DFT results

The (001) surface of Y$_2$Se$_3$ (Fddd) (6.0 Å film) was studied in HISS, where its computed VBM–CBM gap equals 3.03 eV.